Calculated properties

r²SCAN gives Ge2 O7 Sm2 (Pnma, #62) a rigidity modulus of 52 GPa and a Young's modulus of elasticity of 132 GPa. r²SCAN predicts that Au2 C2 Hf3 (R$\bar{3}$m, #166) has a crystallographic density D$_{x}$ of 14.43 g/cm^3, a cohesive energy per atom of 6.73 eV atom⁻¹ and an electronic DOS g(E$_{F}$) of 0.26 per eV per atom. r2SCAN+rVV10 gives C18 Ga3 Li7 (P3m1, #156) a ΔE$_{f}$ of -0.09 eV atom⁻¹. r²SCAN predicts that Mn2Ir3Au2 (I4/mmm) has a crystallographic density D$_{x}$ of 16.98 g/cm^3, a formation energy with respect to competing phases of 53 meV per atom, a cohesive energy per atom of 5.18 eV atom⁻¹ and an electronic DOS g(E$_{F}$) of 0.44 per eV per atom. r²SCAN predicts that Ga5 Hf15 Sn4 (Cmcm, #63) has a net magnetic moment μ of 0.00 μB per atom. HSE06 gives B4 In3 O12 Tl1 (R$\bar{3}$c, #167) a calculated band gap E$_{g}$ of 3.88 eV. r2SCAN+U+rVV10 predicts that Cu1 O2 (P2$_{1}$/c, #14) has a largest atomic magnetic moment of 0.63 Bohr magnetons, a saturation magnetic polarisation J$_{s}$ of 0.00 T and a lowest energy among non-FM spin configurations, referenced to FM of -42 meV per magnetic atom. r²SCAN gives Lu2Zr2O7 (C2/m) a net magnetic moment μ of 0.00 μB per atom. r²SCAN predicts that O3 Sc1 Y1 (R$\bar{3}$, #148) has an atomic volume of 13.0 Å^3/atom. HSE06 predicts that Ga1 Nd1 O4 Sr1 (Cmcm, #63) (remark: 4f levels left out) has a calculated minimum direct band gap of 4.86 eV. When O2 Si1 (phase not stated) is measured, the band gap is 9.0 eV (300 K). HSE06 gives O2 Si1 (Cmc2$_{1}$, #36) a calculated band gap E$_{g}$ of 7.70 eV. r²SCAN predicts that As2 Cu2 Se1 Te1 (Pmn2$_{1}$, #31) has an atomic volume of 23.0 Å^3/atom. r2SCAN+U+rVV10 gives As2 F12 Mn1 (R$\bar{3}$, #148) a rigidity modulus of 12 GPa and a Young's modulus of elasticity of 31 GPa. r²SCAN gives B2 Mg3 N4 (113) (C222, #21) (remark: may be polar) a specific surface energy of 1.00 J/m2. r²SCAN predicts that Na7O2(PO4) (Pna21) has a ΔE$_{f}$ of -1.89 eV atom⁻¹. r2SCAN+U gives O5 Sb1 V1 (P2$_{1}$2$_{1}$2$_{1}$, #19) a B$_{0}$ of 71 GPa. r2SCAN+rVV10 predicts that CdZnTe2 (Pna21) has a net magnetic moment μ of 0.00 μB per atom. HSE06 predicts that K1 Na3 P20 Pd10 (P$\bar{1}$, #2) has a calculated minimum direct band gap of 1.34 eV. band alignment in G0W0 (on r2SCAN's bands) predicts that tetragonal NaTaO$_{3}$ (100) (P4/mbm, #127) (remark: about 0.3 eV less on a face of like energy; a learned potential puts a cut that couldn't be used 0.14 J/m² lower) has an E$_{vac}$ − E$_{VBM}$ at the G0W0 level of 8.00 eV and a one-shot GW electron affinity at the most stable facet of 3.78 eV. r²SCAN predicts that Cr3 Hf1 In2 Se16 Ti2 Tl4 (P$\bar{1}$, #2) has an atomic volume of 27.4 Å^3/atom. HSE06 gives X2-Y2SiO5 (C2/c) (carriers: electrons) a minimum direct CB1–CB2 splitting near the CBM (HSE06, up to 5 eV) of 0.44 eV. r2SCAN+rVV10 predicts that As2 Se4 Si1 (P4$_{2}$/m, #84) has a crystallographic density D$_{x}$ of 4.02 g/cm^3, a formation energy with respect to competing phases of 20 meV per atom and a cohesive energy per atom of 3.37 eV atom⁻¹. r²SCAN predicts that As3 Ti4 (100) (I$\bar{4}$3d, #220) has a specific surface energy of 1.30 J/m2. r²SCAN predicts that the (111) surface of Mg3InN (Pm-3m) has a specific surface energy of 1.03 J/m2. HSE06 gives Hg2 Se4 Sn1 (I$\bar{4}$, #82) a calculated band gap E$_{g}$ of 1.01 eV. r²SCAN predicts that B8 Mo2 Sc3 Tl2 (P$\bar{6}$m2, #187) has a crystallographic density D$_{x}$ of 7.58 g/cm^3, a formation energy with respect to competing phases of 163 meV per atom, a cohesive energy per atom of 5.70 eV atom⁻¹ and an electronic DOS g(E$_{F}$) of 0.36 per eV per atom. r²SCAN predicts that Co1 Ga3 Ni2 Ti3 (P$\bar{6}$, #174) has a ΔE$_{f}$ of -0.57 eV atom⁻¹. Measurements on In2Ge2O7 (C2/m) find a band gap of 4.43 eV. QSGW with the vertex predicts that thortveitite-type In$_{2}$Ge$_{2}$O$_{7}$ (C2/m, #12) has a vertex-corrected QSGW band gap of 5.47 eV and a minimum vertical gap E$_{g}$,dir at the vertex-corrected QSGW level of 5.53 eV. r²SCAN predicts that Y2Zn2S5 (P-4m2) has a crystallographic density D$_{x}$ of 4.09 g/cm^3, a formation energy with respect to competing phases of 32 meV per atom and a cohesive energy per atom of 4.62 eV atom⁻¹. r²SCAN predicts that N6 Sc8 Zr7 (R$\bar{3}$m, #166) has a rigidity modulus of 66 GPa and a Young's modulus of elasticity of 167 GPa. r2SCAN+rVV10 predicts that Ag1 Ba4 Ga5 Se12 (P$\bar{4}$, #81) has a crystallographic density D$_{x}$ of 5.30 g/cm^3, a formation energy with respect to competing phases of 3 meV per atom and a cohesive energy per atom of 4.06 eV atom⁻¹. PBEsol predicts that Ca2 La3 Si3 (P6$_{3}$/mcm, #193) has a crystallographic density D$_{x}$ of 4.36 g/cm^3, a formation energy with respect to competing phases of 76 meV per atom and an electronic DOS g(E$_{F}$) of 0.44 per eV per atom.